monoclinic ZrO2, silicon–silicon complex (Si_{Zr}–Si_{Zr}), charge +1, spin 1/2, about C1 symmetry, nucleus: Zr with 7 O at 2.05 to 2.26 Å, 2.21 Å from the atom with the most spin | HSE (remark: the isotropic part lacks core polarization) | ⁹¹Zr anisotropic hyperfine coupling constant b (A∥ = a + 2b) 0.71 MHz